At the r2SCAN meta-GGA level, LaCuS$_2$ (11$\bar{1}$) in P2$_1$/c, monoclinic shows a surface energy σ of 0.47 J m-2.